Simulation summary

Hf3TiO8 [P-4m2]
functional: DFT-LDA
calculated electronic band gap: 2.34 eV